Computed values

* K2Li2HfTiN4 (I-42m): PET-OMat-S (machine-learned potential) arithmetic mean of the Voigt and Reuss shear moduli 20.62 GPa, E_VRH 55.63 GPa, Γ-point frequency of the computational cell's topmost phonon branch 731.5 1/cm, excess enthalpy over a mechanical mixture of P4̄m2 KLiTiN₂ and P4̄m2 KLiHfN₂ 7.164 meV atom⁻¹, ν (Hill average) 0.349
* NaCl-type barium monoxide: MACE-MPA-0 (machine-learned potential) arithmetic mean of the Voigt and Reuss shear moduli 34.24 GPa, E_VRH 87.14 GPa, second-order elastic constant C11 113.8 GPa, second-order elastic constant C12 38.85 GPa, second-order elastic constant C44 32.24 GPa, ν (Hill average) 0.273 [observed: shear modulus = 35.37 GPa (rock salt, 298 K, adiabatic, Hill average of single-crystal constants, ultrasonic pulse), C11 = 125.7 GPa (single crystal, 293 K, ultrasonic), C12 = 50 GPa, C44 = 35.5 GPa (single crystal, 293 K, ultrasonic), Poisson's ratio = 0.297 (rock salt, 298 K, adiabatic, Hill average of single-crystal constants, ultrasonic pulse)]